DFT results

| Crystal | Functional | Remark | Result |
|---|---|---|---|
| gas-phase ion-pair formation e⁻ + SiMe3Br → SiMe2Br⁺ + CH3⁻ + e⁻ | PBE0-D3(BJ)//ωB97X-D3(BJ) | not checked against measurements | thermochemical reaction threshold ΔE(0 K) 10.58 eV |
| the gas-phase reaction Hf(NMe2)4(SMe2) → Hf(NMe2)4 + Me2S | ωB97M(2)//PBE0-D3(BJ) | not checked against measurements | bond dissociation enthalpy at 298 K 41.8 kJ mol⁻¹ |